| Formula | Symmetry | Method | Result |
|---|---|---|---|
| rhombohedral GaZr2(PO4)3 | R-3c | DFT (r2SCAN) | density of states effective mass for electrons 12 m₀; effective density of states in the conduction band at 300 K 1e+21 cm^-3; ΔE to next CB 0.00 eV; effective mass (holes) 5.8 m₀; mdh* 6.6 m₀; Nv at 300 K 4.3e+20 cm^-3 |
| tetragonal SrRu4Sn6 | I-42m | DFT (r2SCAN) | position of the reflectivity dip 700 nm; dip reflectance 40 % |
| rhombohedral Y8Bi3Te4Se | R-3m | r2SCAN+rVV10 | mean imaginary dielectric constant ε₂ due to interband transitions at wavelengths of 800 to 2500 nm 12 |
| BaPtO3 | P63mc | r2SCAN + SOC | magnitude of the valence-band spin splitting 0.00 meV; conduction-band spin splitting Δc 0.00 meV |